Calculated properties

monoclinic C₁₂H₁₆Cl₂CuN₄O₄ (P2₁/c, #14) was studied in r2SCAN+rVV10, where its field gradient Vzz (Cu) equals -14.3 ×10²¹ V/m², its field gradient's asymmetry (Cu) equals 0.24, its quadrupole coupling size (Cu) equals 76.2 MHz, its highest NQR line (Cu) equals 38.5 MHz, its field gradient Vzz (Cl) equals -2.32 ×10²¹ V/m² and its field gradient's asymmetry (Cl) equals 0.69. monoclinic RaLa₂Br₈ (C2/m, #12) was studied in r2SCAN+rVV10, where its field gradient Vzz (Ra) equals 13.6 ×10²¹ V/m², its field gradient's asymmetry (Ra) equals 0.51, its field gradient Vzz (La) equals 6.04 ×10²¹ V/m², its field gradient's asymmetry (La) equals 0.06, its quadrupole coupling size (La) equals 30.1 MHz and its highest NQR line (La) equals 6.45 MHz. Within r2SCAN+rVV10, monoclinic C₁₄H₁₀Br₂N₂ (P2₁/c, #14) is found to have a field gradient Vzz (N) of -10.3 ×10²¹ V/m², a field gradient's asymmetry (N) of 0.08, a quadrupole coupling size (N) of 5.07 MHz, a highest NQR line (N) of 3.91 MHz, a field gradient Vzz (Br) of 73.1 ×10²¹ V/m² and a field gradient's asymmetry (Br) of 0.09. CmHP4O12 (P-1) was studied in DFT-r2SCAN, where its field gradient Vzz (H) equals 2.96 ×10²¹ V/m², its field gradient's asymmetry (H) equals 0.12, its quadrupole coupling size (H) equals 0.205 MHz and its highest NQR line (H) equals 0.159 MHz. tetragonal ScMnRh₆ (P4/mmm, #123) was studied in DFT-r2SCAN, where its field gradient Vzz (Sc) equals -0.06 ×10²¹ V/m², its field gradient's asymmetry (Sc) equals 0.00, its quadrupole coupling size (Sc) equals 0.319 MHz, its highest NQR line (Sc) equals 0.068 MHz, its field gradient Vzz (Mn) equals 0.30 ×10²¹ V/m² and its field gradient's asymmetry (Mn) equals 0.00. tetragonal La₃Ag₂In (P4/mmm, #123) was studied in DFT-r2SCAN, where its field gradient Vzz (Ag) equals 0.90 ×10²¹ V/m², its field gradient's asymmetry (Ag) equals 0.00, its field gradient Vzz (In) equals -8.25 ×10²¹ V/m², its field gradient's asymmetry (In) equals 0.00, its quadrupole coupling size (In) equals 154 MHz and its highest NQR line (In) equals 25.7 MHz. orthorhombic YZrCo₈B₂ (Cmmm, #65) was studied in DFT-r2SCAN, where its field gradient Vzz (Y) equals 4.53 ×10²¹ V/m², its field gradient's asymmetry (Y) equals 0.34, its field gradient Vzz (Zr) equals 4.17 ×10²¹ V/m², its field gradient's asymmetry (Zr) equals 0.75, its quadrupole coupling size (Zr) equals 17.7 MHz and its highest NQR line (Zr) equals 4.89 MHz. Within DFT-r2SCAN, rhombohedral Ti₃Fe₈In (R3m, #160) is found to have a field gradient Vzz (In) of 1.23 ×10²¹ V/m², a field gradient's asymmetry (In) of 0.00, a quadrupole coupling size (In) of 23.0 MHz and a highest NQR line (In) of 3.83 MHz. orthorhombic Ti₂TaMn₂ (Cmcm, #63) was studied in DFT-r2SCAN, where its field gradient Vzz (Ta) equals -9.21 ×10²¹ V/m², its field gradient's asymmetry (Ta) equals 0.22, its quadrupole coupling size (Ta) equals 706 MHz and its highest NQR line (Ta) equals 151 MHz. Within r2SCAN+U, SrCoPuO5 (C2/c) is found to have a field gradient Vzz (Sr) of 13.0 ×10²¹ V/m², a field gradient's asymmetry (Sr) of 0.25, a quadrupole coupling size (Sr) of 96.1 MHz, a highest NQR line (Sr) of 15.9 MHz, a field gradient Vzz (Co) of 2.70 ×10²¹ V/m² and a field gradient's asymmetry (Co) of 0.22. hexagonal Mg₂Ni₃In₃ (P6₃/mcm, #193) was studied in DFT-r2SCAN, where its field gradient Vzz (Mg) equals -0.40 ×10²¹ V/m², its field gradient's asymmetry (Mg) equals 0.00, its quadrupole coupling size (Mg) equals 1.93 MHz, its highest NQR line (Mg) equals 0.579 MHz, its field gradient Vzz (Ni) equals -2.28 ×10²¹ V/m² and its field gradient's asymmetry (Ni) equals 0.52. Within DFT-r2SCAN, orthorhombic BaAuGa₃ (Cmcm, #63) is found to have a field gradient Vzz (Ba) of 3.69 ×10²¹ V/m², a field gradient's asymmetry (Ba) of 0.08, a quadrupole coupling size (Ba) of 21.0 MHz and a highest NQR line (Ba) of 10.5 MHz. Within r2SCAN+U, Rb2PbNiF6 (Fm-3m) is found to have a field gradient Vzz (Rb) of 0.00 ×10²¹ V/m², a field gradient Vzz (Pb) of -0.123 ×10²¹ V/m², a field gradient's asymmetry (Pb) of 0.00, a field gradient Vzz (Ni) of 0.00 ×10²¹ V/m², a field gradient Vzz (F) of 7.00 ×10²¹ V/m² and a field gradient's asymmetry (F) of 0.00. Ti2Ge (P63/mmc) was studied in DFT-r2SCAN, where its field gradient Vzz (Ge) equals 2.64 ×10²¹ V/m², its field gradient's asymmetry (Ge) equals 0.00, its quadrupole coupling size (Ge) equals 12.5 MHz and its highest NQR line (Ge) equals 2.09 MHz. monoclinic FrCuCrTe₃ (P2₁/m, #11) was studied in r2SCAN+rVV10, where its field gradient Vzz (Cr) equals 0.86 ×10²¹ V/m², its field gradient's asymmetry (Cr) equals 0.43, its quadrupole coupling size (Cr) equals 3.13 MHz and its highest NQR line (Cr) equals 1.61 MHz. Within DFT-r2SCAN, monoclinic Na₂CeBiS₄ (P2/m, #10) is found to have a field gradient Vzz (Bi) of 2.39 ×10²¹ V/m², a field gradient's asymmetry (Bi) of 0.31, a quadrupole coupling size (Bi) of 24.4 MHz and a highest NQR line (Bi) of 4.03 MHz.